Calculated properties

Ta2Ru3Al in P4/mmm, (101) surface, 11.8 Å film by DFT-r2SCAN → computed energy gap 0.00 eV